When Y on the B site (YB) in zinc-blende BP (F-43m) (neutral, Y relaxed off the site) is calculated with HSE06 (partly with r²SCAN force constants) + T-matrix and Boltzmann transport (remark: the same calculation in r2SCAN missed its lab check; may not be converged in the phonon mesh; rough, as it's largely extrapolated to long waves; from a small supercell, whose images affect the defect strongly), the k_L (300 K, defect conc. 1e21 cm⁻³) is 34.3 W m-1 K-1.
When the reaction OSiO* → SiO* + O* on Al-terminated RuAl(100) is calculated with RPBE//rev-vdW-DF2 (remark: not checked against measurements), the Δ_rE for separately adsorbed species is 0.91 eV.
We ran r2SCAN meta-GGA on inverse perovskite Ba3PbO (r2SCAN structure) (remark: without dispersion, so weakly bound layers or chains may lie too far apart; its Fermi surface is small, so slight doping could change this greatly; it has a gap, or nearly one, in some functional, so may be no metal) and found that its ρ₀λ figure of merit in the constant-mean-free-path approximation is 939 ×10⁻¹⁶ Ω m².
We ran harmonic transition-state theory on r²SCAN+rVV10//rev-vdW-DF2 on the surface reaction cyclo[CH2CH2CH2CH2CH2CH2CHCH](ads) → cyclo[CH2CH2CH2CHCH2CH2CHCH](ads) + H(ads) on Cu(111) (remark: the same calculation in rev-vdW-DF2 missed its lab check on barriers) and found that its log10(k_f/s⁻¹) at 200 °C is -2.2, its log10(k_f/s⁻¹) at 300 °C is 0.4, its log10(k_f/s⁻¹) at 400 °C is 2.3, its log10 of the site-normalized backward rate constant in s⁻¹ at unit coverages, 300 °C is 7.9 and its log10 of the reaction probability per incident gas molecule at 300 °C is -7.6.
We ran r²SCAN+rVV10 on ZrO2 with the monoclinic P21/c structure, Gd acceptors on 12.5% of the cation sublattice, O-site vacancies (3.12%) providing charge compensation (stress-free, one quasi-random Zr28Gd4O62 cell) (remark: not checked against measurements) and found that its smallest of the three pseudocubic lattice parameters is 5.184 Å, its middle pseudocubic lattice parameter is 5.250 Å and its largest pseudocubic lattice parameter is 5.334 Å.
When a single O adatom on the bare Ti termination of TiN(111) is calculated with rev-vdW-DF2 (remark: the program warned about an electronic state), the distance to the closest Ti atom at the energetically most favorable site is 1.97 Å, the adatom height at the lowest-energy site, relative to the outermost atom of the clean surface is 1.15 Å, the net atomic charge from Bader analysis at the most stable site is -1.24 e and the size of the adatom's Hirshfeld spin moment at its lowest-energy binding site is 0.01 Bohr magnetons.
When tetragonal ZrO2 in P42/nmc with La at 3.12% and Ga at 3.12% of the cation sites and O vacancies at 1.56% of the O sites for charge neutrality (stress-free, one quasi-random Zr30LaGaO63 cell) is calculated with r²SCAN+rVV10 (remark: not checked against measurements), the mean high-frequency relative permittivity is 5.04.
When polar orthorhombic (Pca21) HfO2 with Lu on 6.25% of the cation sites and compensating vacancies on 1.56% of the O sites ((001) film at 0% biaxial strain, one quasi-random Hf30Lu2O63 cell, single domain, axis 1 the long one and 3 along the polarization as counted from fluorite) is calculated with r2SCAN meta-GGA (remark: not checked against measurements), the 33 component of the piezoelectric stress tensor e is -1.15 C/m2, the 31 component of the piezoelectric stress tensor e is -1.57 C/m2, the 32 component of the piezoelectric stress tensor e is -1.33 C/m2, the 15 component of the piezoelectric stress tensor e is -0.24 C/m2 and the 24 component of the piezoelectric stress tensor e is 0.60 C/m2.
When an isolated pair of neutral Fe and Sn atoms (lowest electronic state found, relative to the separate atoms) is calculated with scalar-relativistic r²SCAN (remark: not checked against measurements), the V(r = 0.7 Å) is 616.9 eV, the V(r = 0.8 Å) is 377.6 eV, the V(r = 0.9 Å) is 241.4 eV, the V(r = 1 Å) is 156.9 eV, the V(r = 1.1 Å) is 101.4 eV and the V(r = 1.2 Å) is 65.23 eV.
We ran r²SCAN+rVV10 on P42/nmc-phase ZrO2 whose cation sites are 6.25% Gd and whose O sites are 1.56% vacant, the vacancies compensating the dopant (clamped to the polar phase's (111) plane at -1% biaxial strain, in its own lowest orientation, one quasi-random Zr30Gd2O63 cell) and found that its V per cation is 33.67 Å3 and its σ_in-plane, mean (+ tensile, − compressive) is -1.5 GPa.
We ran RPBE on 4-atom Sn nucleus on a W(110) substrate (lowest form found, unreacted with the surface) (remark: the same calculation in r2SCAN+rVV10 missed its lab check) and found that its energy per atom to break the cluster up completely into isolated adatoms on the surface is 0.13 eV, its binding energy of one atom to the rest of the adsorbed cluster, relative to an isolated adatom (positive if bound) is 0.16 eV, its cluster binding energy per atom with respect to atoms in vacuum (> 0 if bound) is 4.01 eV and its energy to split into supported clusters of 2 and 2 atoms is 0.11 eV.
We ran r2SCAN meta-GGA on Sn_In defect near the interface between amorphous HfO2 and the amorphous In2O3 beneath it (0.3 Å into the amorphous In2O3 from interface 1) (remark: one site in one model; shallow levels aren't counted) and found that its stable charge state q for any E_F in the a-In2O3 gap is 1 e.